First-principles data

According to DFT-r2SCAN, Cu$_4$NiPdZn$_6$ (I4/mmm, No. 139) has a formation energy of -0.2 eV per atom.

At the DFT (LDA) level, Al$_3$Hf$_3$NiPt$_2$ (10$\bar{1}$0) (P$\bar{6}$2m, No. 189) (slab thickness = 18.3 Å) shows a work function of 3.9 eV.

According to DFT-HSE06, O$_6$Si$_2$Zr (001) (C2/c, No. 15) (slab thickness = 7.6 Å) has a surface energy of 1.7 J/m².

At the r2SCAN+rVV10 level, calcium nickel nitride (P4$_2$/mmc, No. 131) shows a density of states within about 0.4 eV of the Fermi level of 0.461 states/eV per atom.